When Cs2AgCl3 (Pnma) is calculated with r²SCAN+rVV10, the 1D u_rms(Cs) at 0 K is 0.050 angstrom, the 1D u_rms(Ag) at 0 K is 0.056 angstrom and the 1D u_rms(Cl) at 0 K is 0.067 angstrom.
When CsLuSe2 (R-3m) is calculated with r²SCAN+rVV10, the 1D u_rms(Cs) at 0 K is 0.046 angstrom, the 1D u_rms(Lu) at 0 K is 0.035 angstrom and the 1D u_rms(Se) at 0 K is 0.042 angstrom.
When NbS2F2 (P-1) is calculated with r²SCAN+rVV10, the 1D u_rms(Nb) at 0 K is 0.034 angstrom, the 1D u_rms(S) at 0 K is 0.052 angstrom and the 1D u_rms(F) at 0 K is 0.058 angstrom.
When ZnIn2SnAs4 (I-42m) is calculated with r²SCAN+rVV10, the 1D u_rms(Zn) at 0 K is 0.049 angstrom, the 1D u_rms(In) at 0 K is 0.041 angstrom, the 1D u_rms(Sn) at 0 K is 0.039 angstrom and the 1D u_rms(As) at 0 K is 0.042 angstrom.
We ran r²SCAN+rVV10 on BiZnO2F (P4mm) and found that its 1D u_rms(Bi) at 0 K is 0.032 angstrom, its 1D u_rms(Zn) at 0 K is 0.041 angstrom, its 1D u_rms(O) at 0 K is 0.056 angstrom and its 1D u_rms(F) at 0 K is 0.076 angstrom.
We ran r2SCAN on LiRaYS3 (Cmcm) and found that its 1D u_rms(Li) at 0 K is 0.083 angstrom, its 1D u_rms(Ra) at 0 K is 0.037 angstrom, its 1D u_rms(Y) at 0 K is 0.039 angstrom and its 1D u_rms(S) at 0 K is 0.053 angstrom.
When SrBiO2Br (Cmcm) is calculated with r2SCAN, the 1D u_rms(Sr) at 0 K is 0.042 angstrom, the 1D u_rms(Bi) at 0 K is 0.032 angstrom, the 1D u_rms(O) at 0 K is 0.058 angstrom and the 1D u_rms(Br) at 0 K is 0.053 angstrom.
When AgInGa4Te8 (C2) is calculated with r²SCAN+rVV10, the 1D u_rms(Ag) at 0 K is 0.050 angstrom, the 1D u_rms(In) at 0 K is 0.043 angstrom, the 1D u_rms(Ga) at 0 K is 0.047 angstrom and the 1D u_rms(Te) at 0 K is 0.042 angstrom.